First-principles data

Crystal  Case  Method  Remark  Molecular adsorption energy, E(surface + molecule) − E(surface) − E(molecule) [eV]
amorphous SiO2 surface bearing 4.1 OH groups per nm²  tricarbonyl(trimethylenemethane)ruthenium adsorbed on a full inhibitor layer of pivalic acid (bound by tBuCOOH + OH* → C5H9O2* + H2O; 2.8 per nm²), cell footprint 1.45 nm²  rev-vdW-DF2//r²SCAN+rVV10  not checked against measurements; one patch of a glass that a learned potential made; the slab has a lower form  -0.56
clean Mo(110) surface  tricarbonyl(trimethylenemethane)ruthenium adsorbed, cell footprint 1.12 nm²  RPBE//r²SCAN+rVV10  not checked against measurements; the adsorbed molecule has a nearly broken bond  -2.61
clean Pt(111) surface  tricarbonyl(trimethylenemethane)ruthenium adsorbed on a full inhibitor layer of acetylacetone (enol) (bound by Hacac → C5H7O2* + ½ H2; 2.4 per nm²), cell footprint 1.67 nm²  optB88-vdW//r²SCAN+rVV10  not checked against measurements  -0.80
hydroxylated monoclinic ZrO2(-111), with 4.5 bridging OH per nm²  H2 adsorbed on a full inhibitor layer of acetylacetone (enol) (bound by Hacac + OH* → C5H7O2* + H2O; 3.0 per nm²), 1.33 nm² cell  optB88-vdW//r²SCAN+rVV10  r2SCAN+rVV10 missed its lab check on layers' densities and losses  -0.09
amorphous Si3N4 with 4.3 NH2 and 4.3 NH per nm²  bis(ethylcyclopentadienyl)ruthenium adsorbed on a full inhibitor layer of pivalic acid (bound by tBuCOOH + NH2* → C5H9O2* + NH3; 3.4 per nm²), 1.16 nm² cell  rev-vdW-DF2//r²SCAN+rVV10  not checked against measurements; one patch of a glass that a learned potential made; the slab has a lower form  -0.58
clean Cu(100) surface  HfCl4 adsorbed on a full inhibitor layer of aniline (bound by aniline → C6H6N* + ½ H2; 3.9 per nm²), cell footprint 1.01 nm²  rev-vdW-DF2//r²SCAN+rVV10  not checked against measurements  -0.52
clean Ru(0001) surface  tetrakis(tert-butoxo)hafnium adsorbed, cell footprint 1.57 nm²  RPBE//r²SCAN+rVV10  not checked against measurements  2.02
clean W(110) surface  bis(cyclopentadienyl)dimethylhafnium adsorbed on a full inhibitor layer of butanal (bound by butanal → C4H7O* + ½ H2; 4.0 per nm²), less one molecule per cell,, cell footprint 1.48 nm²  r²SCAN+rVV10  not checked against measurements  -0.94
bare TiN(100)  TiCl4 adsorbed on a full inhibitor layer of aniline (bound by aniline → C6H6N* + ½ H2; 4.5 per nm²), 1.78 nm² cell  rev-vdW-DF2//r²SCAN+rVV10  not checked against measurements; its electronic state is in doubt; the adsorbed precursor has a lower state, perhaps behind a barrier  -0.37
amorphous HfO2 surface bearing 6.7 OH groups per nm²  MoO2Cl2 adsorbed on a full inhibitor layer of ethanol (bound by EtOH + OH* → C2H5O* + H2O; 5.9 per nm²), cell footprint 1.19 nm²  HSE06-D3(BJ)//r²SCAN+rVV10  not checked against measurements; one patch of a glass that a learned potential made  -0.74
amorphous TiO2 surface bearing 4.1 OH groups per nm²  MoO2Cl2 adsorbed on a full inhibitor layer of butanethiol (bound by BuSH + OH* → C4H9S* + H2O; 2.7 per nm²), less one molecule per cell,, cell footprint 1.46 nm²  optB88-vdW//r²SCAN+rVV10  not checked against measurements; includes a rearrangement of the surface; one patch of a glass that a learned potential made  -1.46
amorphous MoO3 with 4.1 OH per nm² (a model of molybdenum's native oxide)  tricarbonyl(1,3-cyclohexadiene)ruthenium adsorbed, 1.46 nm² cell  HSE06-D3(BJ)//r²SCAN+rVV10  not checked against measurements; an electron probably moves on adsorption; one patch of a glass that a learned potential made  -0.88
amorphous Ta2O5 surface bearing 4.7 OH groups per nm²  (benzene)(1,3-cyclohexadiene)ruthenium adsorbed, cell footprint 1.27 nm²  HSE06-D3(BJ)//r²SCAN+rVV10  not checked against measurements; one patch of a glass that a learned potential made; the slab has a lower form  -1.49
OH-covered wurtzite CoO(0001) (5.7 bridging OH/nm²) as a model for the native oxide on Co  bis(ethylcyclopentadienyl)ruthenium adsorbed on a full inhibitor layer of aniline (bound by aniline + OH* → C6H6N* + H2O; 3.6 per nm²), cell footprint 1.40 nm²  optB88-vdW//r²SCAN+rVV10  not checked against measurements; this method nearly closes the oxide's gap  -0.96
amorphous Al2O3 surface bearing 7.2 OH groups per nm²  dicarbonyl(methylcyclopentadienyl)(nitrosyl)molybdenum adsorbed on a full inhibitor layer of (dimethylamino)trimethylsilane (bound by SiMe3(NMe2) + H* → SiC3H9* + C2H7N; 2.7 per nm²), cell footprint 1.11 nm²  HSE06-D3(BJ)//r²SCAN+rVV10  not checked against measurements; one patch of a glass that a learned potential made; the slab has a lower form  -0.81
4H-SiC(0001):H (one Si–H bond per topmost Si)  tetrakis(dimethylamido)hafnium adsorbed, cell footprint 0.98 nm²  rev-vdW-DF2//r²SCAN+rVV10  not checked against measurements; on the hexagonally stacked one of this polytype's two terraces  -0.56